First-principles data

Ti on the Co site at the CSL interface between Si-terminated CoSi2(111) and Ru(0001), occupying the Co lattice site 1.4 Å from the boundary plane, 0.86 nm² of interface per impurity atom, 7:13 surface cell coincidence, in-plane misorientation 5.2°, Ru slab strained by 2% and 2% | DFT (r2SCAN) (remark: not checked against measurements; an idealized interface, with no sites tried inside the Ru) | segregation energy from its most stable form, off the lattice sites beside an empty Co site, in bulk CoSi2 (negative if bound): -0.38 eV